Calculated properties

Task: estimate the r2SCAN result for an O atom (bonded to 1 In and 2 Ga; 2.98 Å from the defect) at an O vacancy holding one H (charge +1; as H on metal; the missing O was bonded to 2 In and 1 Ga; nearest metals Ga at 1.9 Å, In at 2.4 Å, In at 2.9 Å, Zn at 3.3 Å and Zn at 4.0 Å) in low-density a-InGaZnO4 (ρ = 4.75 g/cm³) (remark: such values missed their lab check; a learned potential made the glass).
Answer: C_Q (e²qQ/h) of ¹⁷O 4.81 MHz and electric-field-gradient (EFG) asymmetry η 0.19